Simulation summary

formula & space group & case & functional & remark & result \\
\hline
ordered Si$_{0.5}$Sn$_{0.5}$ & #156 & pressurized to 4 GPa & revPBE+SOC & - & electronic density of states near the Fermi level (within about 0.2 eV) 0.147 states/eV per atom \\
FeSi (iron monosilicide) & #216 & - & WC & - & electronic density of states near the Fermi level (within about 0.2 eV) 1.610 states/eV per atom; average v$_{F}$ 2.181 10⁵ m/s; spin polarization P close to the Fermi level -68.51 %; highest spin moment of any atom 1.466 μB \\
TiMoPt4 & F-43m & - & DFT (PBEsol) & - & electronic density of states near the Fermi level (within about 0.2 eV) 1.052 states/eV per atom; spin polarization P close to the Fermi level -9.61 %; highest spin moment of any atom 0.747 μB \\
K6CTe & P-6m2 & - & PBE+D3 & doubtful & electronic density of states near the Fermi level (within about 0.2 eV) 0.423 states/eV per atom \\
TiMo & #221 & - & DFT (PBEsol) & - & electronic density of states near the Fermi level (within about 0.2 eV) 1.674 states/eV per atom; average v$_{F}$ 4.306 10⁵ m/s; energy per atom referenced to the Cmmm structure 51.32 meV per atom \\
ordered PbTe$_{0.25}$Se$_{0.25}$S$_{0.5}$ & #42 & - & DFT (PBE) & doubtful & electronic density of states near the Fermi level (within about 0.2 eV) 0.010 states/eV per atom \\
RuPd2NiSi4 & Pm & +2.4% uniaxial strain along [100] & DFT (PBEsol) & - & electronic density of states near the Fermi level (within about 0.2 eV) 0.233 states/eV per atom; strain-induced change in total energy 4.109 meV per atom; uniaxial tensile stress (negative in compression) 4.230 GPa \\
AuCu$_{2}$Ti & #216 & - & DFT (PBEsol) & - & electronic density of states near the Fermi level (within about 0.2 eV) 0.783 states/eV per atom; average v$_{F}$ 3.270 10⁵ m/s \\